Computed values

At the r2SCAN+rVV10//rev-vdW-DF2 level, Ta(CH₃)₃(NH₂)Cl₂(a) + H(a) → Ta(CH₃)₂(NH₂)Cl₂(a) + CH₄(a) on an ε-TaN(10-11) slab terminated by N atoms (remark: this method puts whole depositions too far uphill; a bond is so stretched that an adsorbate may be little more than its pieces; a pose with a barely broken bond is lower) shows a reaction energy relative to isolated adsorbed species, without coadsorbate interactions of -1.72 eV. According to rev-vdW-DF2, Ge_W in the outermost atomic layer of W(100) has a signed vertical distance of Ge above the clean slab's top atoms of 0.09 Å, a Ge displacement from the ideal lattice site of 0.23 Å, a nearest-neighbor Ge–W distance of 2.73 Å, an atoms-in-molecules (AIM) charge of germanium of -0.35 e and a largest shift in a host atom's position of 0.28 Å. According to rev-vdW-DF2, an ordered monolayer of the amine C8H19N (R-NH2 → RNH2*, R = octyl) on bare α-Al2O3(0001) (3.41 molecules per nm², 2 per cell) (remark: this kind of calculation missed its lab check) has a d_SAM (top uncoated-surface atom to top adsorbate atom, excl. H) of 8.1 Å. At the r²SCAN level, the Σ7 (0001) twist grain boundary in hcp Re shows a r_void,max (void center to nearest nucleus) of 1.99 Å. According to r²SCAN, La,Ga-codoped polar orthorhombic (Pca2_1) ZrO₂ with La on 3.12% and Ga on 3.12% of the cation sites and compensating vacancies on 1.56% of the O sites (stress-free, one quasi-random Zr30LaGaO63 cell, single domain, axis 1 the long one and 3 along the polarization as counted from fluorite) (remark: not checked against measurements) has an e33 of -1.55 C/m2, an e31 of -1.72 C/m2, an e32 of -1.99 C/m2, an e15 of -0.24 C/m2 and an e24 of 0.60 C/m2. According to transition-state theory on r2SCAN+rVV10, the reaction Ta-O + NH3 → Ta-NH2 + H-O of one molecule with one Ta-O bond in amorphous phase of Ta₂O₅ (at one 1.92 Å bond picked for a low product, with the attacked Ta bonded to 5 O, and the leaving O to 2 Ta at an angle of 153° to the bond) (remark: not checked against measurements; a learned potential made the glass; the search is unsure in glasses with a metal; the attacked bond doesn't fully break; no tunnelling or back reaction) has a log₁₀ k (k in s⁻¹, from the reactant complex, 400 °C) of 1.0, a log10 of the number of reactions per bond per second at 400 °C when equilibrated with the gas at 1 bar of -2.2, a log₁₀ k (k in s⁻¹, from the reactant complex, 900 °C) of 6.1 and a log10 of the number of reactions per bond per second at 900 °C when equilibrated with the gas at 1 bar of 0.9. At the r2SCAN+rVV10//rev-vdW-DF2 level, Al(CH₃CH(CH₂)CH₃)F₂ adsorbed on Al-terminated Al₃Ta(110) (remark: the same calculation in rev-vdW-DF2 missed its lab check) shows an energy of adsorption (negative = exothermic) of -2.54 eV and a reaction energy to form it from solid aluminum and gaseous CH₄, HF and H₂ of -2.38 eV. At the rev-vdW-DF2//r2SCAN+rVV10 level, the reaction SiH4(g) → SiH3* + H* (dissociative adsorption) at neighbouring atoms of two dimers in one row (bare Ge and bare Ge) on clean silicon (001) surface with a 2×1 reconstruction (2.36 nm² cell) (remark: not checked against measurements) shows an E_ads before reaction (negative = bound) of -0.32 eV. According to r2SCAN+rVV10, HfO₂:Sn (Pca2₁, Sn on 6.25% of cation sites) ((111) film at 0% biaxial strain, one quasi-random Hf30Sn2O64 cell, single domain, axis 1 the long one and 3 along the polarization as counted from fluorite) (remark: not checked against measurements) has an elastic constant C44 of 99 GPa, an elastic constant C55 of 94 GPa and an elastic constant C66 of 139 GPa. According to r2SCAN+SOC, NaTl-type LiZn (remark: not checked against measurements) has an A_FS (sum of spin-up and spin-down) of 36.0 Å⁻², a v_F (Fermi-surface average) of 11.3 ×10⁵ m/s and a N(E_F) of 0.293 states/(eV atom). At the r2SCAN-D4//PBE0-D3(BJ) level, the gas-phase reaction GeCl4 → GeCl3 + Cl shows an enthalpy of bond dissociation at 298 K of 359.3 kJ/mol. According to r2SCAN+rVV10+SOC, an interstitial atom of Ti sitting inside the free-standing InSe monolayer (remark: such values missed their lab check) has an E(+2/+1) - E_VBM of 0.02 eV, an E_CBM - E(+2/+1) of 2.03 eV and an ε(+2/+1) vs. vacuum of -6.22 eV.